First-principles data

formula, space group, case, functional, density of states N(E) averaged over approximately EF ± 0.2 eV [states/eV per atom]
OsScLa, "P4/nmm, tetragonal", -, HSE12, 0.480
SnGe, "P6̄m2, hexagonal", "uniaxial ε_[0001] = +1.5%, ε⊥ = 0", optB86b-vdW, 0.062